DFT results

When the etch step (*Ge)3GeCl + HF(g) → (*Ge)2GeClF + *GeH (HF breaking the Ge-Ge back bond) on Ge(111) whose top-layer Ge atoms each carry one H (1.25 nm² cell) is calculated with HSE06-D3(BJ)//r²SCAN+rVV10 (remark: not checked against measurements), the pre-reaction adsorption energy, negative for a bound state is -0.28 eV and the reaction energy ΔE_r from the isolated reactants to the product is 0.73 eV.

When the etch step Cl2(g) → Cl (on the site's neighbour Si) + Cl (on the site's own Si), with the surface's Si-Si parted (the first reaction of Cl2 near the Si-Si back bond of (*O)(*Si)(*SiCl)SiCl; O inserted in one of its back bonds) on Si(100)-(2×1), with one Cl on each dimer atom (1.18 nm² cell) is calculated with r²SCAN+rVV10 (remark: not checked against measurements), the pre-reaction adsorption energy (negative = favorable) is -0.21 eV and the energy of the product state with respect to the non-interacting reactants is -2.37 eV.

We ran HSE06-D3(BJ)//r²SCAN+rVV10 with a ωB97M-V cluster correction on the reaction O-WCl5* + NH3 → O-WCl4(NH2)* + HCl (co-reactant's ligand exchange; following O-H* + WCl6 → O-WCl5* + HCl; the grafted W is bonded to one O of the surface) on α-cristobalite SiO2(101) with a single-silanol density of 4.9 nm⁻² (1.63 nm² cell) (remark: not checked against measurements) and found that its adsorption energy prior to reaction (negative values indicate binding) is -0.61 eV, its energy of reaction ΔE_r (reactants and products both separated) is -0.25 eV, its ΔE (separated reactants → adsorbed products, before desorption) is -0.50 eV and its energy required to desorb the gaseous product is 0.25 eV.

When the reaction O-H* + TiCp(NMe2)3 → O-Ti(C5H5)(NMe2)2* + HNMe2 (first ligand exchange) on hydroxylated α-Al2O3(0001), with 15.3 bridging OH per nm² (1.37 nm² cell) is calculated with RPBE//r²SCAN+rVV10 (remark: not checked against measurements), the adsorption energy prior to reaction (negative values indicate binding) is 0.69 eV, the ΔE_rxn (separated reactants → separated products, best site found) is 1.19 eV and the ΔE (separated reactants → adsorbed products, before desorption) is 2.53 eV.